PbIn2O4 (space group C2/m) by BEEF-vdW → near-Fermi-level density of states (DOS, window half-width ≈ 0.4 eV) 0.169 states/eV per atom
Cu2O3 (space group Fdd2, orthorhombic), (110) surface plane, film 11.2 angstroms in thickness by r2SCAN meta-GGA → average nearest-neighbor distance ⟨dNN⟩ 1.813 angstrom, separation of the film's two opposite outermost atomic planes 10.56 angstrom, closest atom–atom distance 1.766 angstrom
Zr4PdAg (space group P4/mmm, tetragonal) by EAM (force field) → lowest zone-center optical phonon frequency (negative if imaginary) 79.21 cm-1
BaMg5Au2 (space group Immm, orthorhombic) by DFT (PBEsol) → near-Fermi-level density of states (DOS, window half-width ≈ 0.2 eV) 0.577 states/eV per atom
Zn5Se2Te3 (space group Imm2) by HSE06 hybrid DFT → calculated direct gap Eg,dir 1.815 eV
Y2Pt2Bi (space group P4/mbm, tetragonal), (100) surface plane, film 15.8 angstroms in thickness by DFT (PBEsol) → surface energy γ 1.31 J/m²
CuAgAu2In2Al2Te8 (space group C2) by HSE06 hybrid DFT → mixing enthalpy with respect to I-4 CuAuInAlTe4 and I-4 AgAuInAlTe4 2.504 meV per atom
SrMoF6 (space group I4/m) by BEEF-vdW (remark: doubtful: the average over energy may be far from the value at the Fermi level itself, and can even change the other way) → near-Fermi-level density of states (DOS, window half-width ≈ 0.2 eV) 0.970 states/eV per atom
Y8CSe3S4 (space group R-3m, rhombohedral), lanthanum atom occupying an yttrium lattice site (next to 3 S and 3 Se), 1 out of 16 by r2SCAN+D3(BJ)-ATM → near-Fermi-level density of states (DOS, window half-width ≈ 0.4 eV) 0.337 states/eV per atom
LaY5Bi6 (space group C2/m, monoclinic), (010) surface plane, film 20.0 angstroms in thickness by HSE06 hybrid DFT → near-Fermi-level density of states (DOS, window half-width ≈ 0.2 eV) 0.158 states/eV per atom
ZrIrGa5 (space group P4/mmm), Li substituting for Ga (12-fold site), 1 in 20 by BEEF-vdW (remark: doubtful) → substitution energy -0.43 eV
Ti2PtNi2, (100) slab, slab thickness of about 10 Å, indexed in the ordered cell, Ni atoms nearest the surface replaced with Co by DFT (PBEsol) → near-Fermi-level density of states (DOS, window half-width ≈ 0.2 eV) 0.978 states/eV per atom